DFT results

Crystal & Space group & System & Functional & Remark & Result \\
\hline
orthorhombic MoPt$_5$ & Cmmm & - & EAM (force field) & - & cell volume per atom 15.2 A^3/atom \\
monoclinic MgPb$_3$S$_3$Se & Cm & (010) slab, thickness t = 4.1 Å & DFT-HSE06 & - & average nearest-neighbor distance 2.598 Å; film thickness (nucleus to nucleus) 2.772 Å; separation of the closest pair of atoms 2.486 Å \\
rhombohedral SrCaSn$_6$ & R$\bar{3}$m & (10$\bar{1}$1) slab, thickness t = 11.5 Å & N12 & doubtful: it includes the strain energy of another functional's geometry & surface formation energy 0.41 J m-2 \\
hexagonal CaIn$_2$ & P6$_3$/mmc & point defect Ag$_{\mathrm{In}}$, Ag doping level: 4.17% & DFT-PBEsol & - & density of states N(E) averaged over approximately E$_F$ ± 0.4 eV 0.237 states/eV per atom \\
mcbirneyite (Cu$_3$V$_2$O$_8$) & - & point defect Sb$_{\mathrm{V}}$, substituted fraction x = 1/4 & DFT-r2SCAN & doubtful & total spin moment m$_s$ of the cell 6 μ_B \\
trigonal KBaVF$_6$ & P3m1 & - & DFT (LDA) & - & maximum spin magnetic moment on a single atom 1.485 μ_B \\
monoclinic MgIrP & P2$_1$/c & point defect Pt$_{\mathrm{Ir}}$, Pt doping level: 12.5% & WC & - & density of states N(E) averaged over approximately E$_F$ ± 0.4 eV 0.232 states/eV per atom \\
trigonal HfTaSi$_2$C$_4$ & P3m1 & (11$\bar{2}$0) slab, thickness t = 8.1 Å & r²SCAN+SOC & - & density of states N(E) averaged over approximately E$_F$ ± 0.2 eV 0.132 states/eV per atom \\